{"formula": "ordered ZrSe1.5Te0.5", "case": "Vac_{Zr}^{0} center (next to 4 Se and 2 Te) in a sheet, vs. pure elements, 24 atoms/cell", "xc": "HSE06 hybrid DFT", "remark": "doubtful: it includes the strain energy of another functional's geometry", "E_form [eV]": 5.68}
{"formula": "PbCd3S3Se", "sg": "Cm", "case": "neutral Se vacancy (site 2 of 2), 32-atom cell, from the pure elements", "xc": "r2SCAN meta-GGA", "remark": "doubtful: it includes the strain energy of another functional's geometry", "E_form [eV]": 2.09}
{"formula": "Mg2ZnO3", "sg": "P-3m1", "case": "H_{i}^{0} center, vs. pure elements, 24 atoms/cell", "xc": "r2SCAN meta-GGA", "E_form [eV]": 3.58}
{"formula": "Sr3ScIn12", "sg": "P4/mmm", "case": "neutral Sr vacancy (site 1 of 2), 32-atom cell, from the pure elements", "xc": "WC", "remark": "doubtful: it includes the strain energy of another functional's geometry", "E_form [eV]": 2.30}
{"formula": "B2 W0.5Mo0.5", "case": "Vac_{Mo}^{0} center, W-rich limit, 32-atom supercell", "xc": "DFT (PBEsol)", "E_form [eV]": 3.37}
{"formula": "MgLa2YCo", "sg": "P4/mmm", "case": "Vac_{Y}^{0} center, vs. pure elements, 30 atoms/cell", "xc": "r2SCAN meta-GGA", "remark": "doubtful", "E_form [eV]": 2.03}
{"formula": "Y4Bi3", "sg": "I-43d", "case": "Bi_{Y}^{0} center, Y-rich limit, 28-atom supercell", "xc": "LAK", "remark": "doubtful: it includes the strain energy of another functional's geometry", "E_form [eV]": 3.30}
{"formula": "HfGeO4", "sg": "P21212", "case": "Ge_{Hf}^{0} center, vs. pure elements, 24 atoms/cell", "xc": "r2SCAN meta-GGA", "remark": "doubtful", "E_form [eV]": 6.26}